Calculated properties

Q: What does scalar-relativistic CCSD(T) give for a free pair of neutral bromine and antimony atoms (lowest-lying state found, measured from the free-atom dissociation limit) (remark: not checked against measurements)?
A: The V(r = 1.6 Å) is 17.62 eV, the V(r = 1.8 Å) is 5.899 eV, the V(r = 2 Å) is 0.535 eV, the V(r = 2.2 Å) is -1.708 eV and the V(r = 2.4 Å) is -2.440 eV.

Task: estimate the rev-vdW-DF2 + harmonic transition-state theory result for diffusion of subsurface B toward the Rh(111) surface (B_sub → B_ads at 1.8 atoms nm⁻², minimum-energy sites, subsurface site taken within the first 2.15 Å) (remark: not checked against measurements).
Answer: base-10 logarithm of the rate constant in s⁻¹ at 200 °C -3.2, base-10 logarithm of the rate constant in s⁻¹ at 300 °C -0.3 and base-10 logarithm of the rate constant in s⁻¹ at 400 °C 1.7

Task: estimate the ωB97M-V//ωB97X-D3(BJ) result for RuCl(CO)4⁺ formation from gaseous RuCl2(CO)4⁺ by neutral loss of Cl (remark: not checked against measurements).
Answer: fragmentation energy at 0 K 1.56 eV

Task: estimate the transition-state theory on r²SCAN-D4//PBE0-D3(BJ) result for the gas-phase reaction ZnCl(OiPr) → ZnCl(OH) + propene (remark: not checked against measurements).
Answer: log10 of the high-pressure-limit unimolecular rate constant k∞ in s⁻¹ at 200 °C -11.3, log10 of the high-pressure-limit unimolecular rate constant k∞ in s⁻¹ at 300 °C -6.8 and log10 of the high-pressure-limit unimolecular rate constant k∞ in s⁻¹ at 400 °C -3.6

Task: estimate the HSE result for substitutional Ta on the Ga site (TaGa) in GaInZnO4 in R3m (remark: a further charge may be stable).
Answer: highest stable charge state 2 e and lowest stable defect charge state 0.00 e

Task: estimate the r²SCAN result for substitutional Sn on the Mg site (SnMg) in rock-salt MgO (most stable geometry for each charge state) (remark: not checked against measurements).
Answer: principal value of the isotropic elastic dipole tensor, P, for q = 0 (positive = expansive) 18.1 eV

Task: estimate the LAK on r²SCAN geometries result for an In atom (bonded to 6 O at 2.10 to 2.42 Å) in amorphous In-Ga-Zn oxide (In:Ga:Zn = 2:1:1) (defect-free, quenched sample 6) (remark: such values missed their lab check, which had only other elements; a learned potential made the glass; the sign means little, as η is near 1).
Answer: ¹¹⁵In C_Q -243 MHz

Q: What does r²SCAN give for an O atom (bonded to 1 Ga and 3 Zn; 3.79 Å from the defect) at interstitial H (charge -1; as a hydroxyl; nearest metals Zn at 2.4 Å, Zn at 2.4 Å, In at 2.6 Å, Zn at 2.7 Å and Zn at 2.7 Å) in amorphous In-Ga-Zn-O (In:Ga:Zn = 1:3:6) (remark: not checked against measurements; a learned potential made the glass; metals trap two of the electrons, and in HSE06 such forms are almost never as stable as charge +1; without the cell's charged background, about 0.2 eV higher per unit of positive charge; with the core hole its sign may differ)?
A: The O 1s binding energy shift in the initial-state approximation, relative to the O mean in the pristine film is 0.49 eV and the change in the atom's initial-state O 1s binding energy on introducing the defect is 0.40 eV.

Q: What does LC-ωPBE-D3(BJ)/SMD//B3LYP-D4 give for the aqueous conversion of H2SO4 and Si(OH)(NHSiH3)3 into SiH3(NH2) and Si(OH)(NHSiH3)2(OS(O)2(OH)) (1 M in pure H2O, no dissociation, no explicit solvent waters) (remark: checked against only a few measurements)?
A: The change in Gibbs energy on reaction at 25 °C is -54.6 kJ mol⁻¹.

Task: estimate the r²SCAN+rVV10 result for a full inhibitor layer of 1-hexyne (bound by BuCCH + H* → C6H11*) on amorphous Al2O3 surface bearing 7.2 OH groups per nm² (A = 1.11 nm², θ = 3.6 molecules nm⁻²) (remark: one patch of a glass that a learned potential made; sensitive to the site; the slab has a lower form; this layer may not form).
Answer: top of the occupied states of the slab on the absolute (vacuum) energy scale -4.96 eV and lowest unoccupied level of the slab relative to vacuum -2.23 eV

Q: What does rev-vdW-DF2//r²SCAN+rVV10 give for the reaction Ru(EtCp)2 → C14H17Ru* + H* (by C-H scission; Ru(EtCp)2 = bis(ethylcyclopentadienyl)ruthenium) at a full inhibitor layer of butanal (bound by butanal → C4H7O* + ½ H2; 5.9 per nm²) on bare Mo(110) (1.54 nm² cell) (remark: not checked against measurements; the inhibitors move aside, over an unknown barrier)?
A: The energy change of reaction from isolated reactants to adsorbed products is 2.11 eV.

Q: What does r²SCAN+rVV10 give for SiMe3(NMe2) adsorbed on Ge(100)-(2×1), with one Cl on each dimer atom (molecular adsorption, coverage 0.78 nm⁻²) (remark: not checked against measurements)?
A: The E_ads (negative for stable adsorption) is -0.50 eV.